GaN(0001) at an Cl coverage of 3/4 relative to the outermost Ga atoms, recoil ejection of GaCl from the surface, kick along the outward normal to the group GaCl as a whole with ligands that it shared with its neighbours, which has 3 Ga-N, 1 Ga-Cl and 1 Cl-Ga bonds to the surface and whose Ga lies 2.12 Å below the highest atom, 1.05 nm² cell at 0 K by r²SCAN molecular dynamics (remark: not checked against measurements; may be off, as the trajectory didn't conserve energy well) => kinetic energy left in the outward centre-of-mass motion of GaCl3 once free of the surface, estimated for a recoil of 8.724 eV 0.28 eV